Crystal & Symmetry & System & Theory & Result \\
\hline
WSnS$_2$Se$_2$ & No. 156 & - & PW91 & electronic density of states near the Fermi level (within about 0.2 eV) 0.236 states/eV per atom \\
TiSSe & - & two-dimensional crystal & DFT (r2SCAN) & ⟨d$_{NN}$⟩ 2.479 angstrom; thickness d from the bottommost to the topmost atom 3.270 angstrom; a-axis length 6.840 angstrom; length of lattice vector b 11.85 angstrom; mean distance d$_{avg}$ of the 6 nearest atoms from the Ti site 2.511 angstrom \\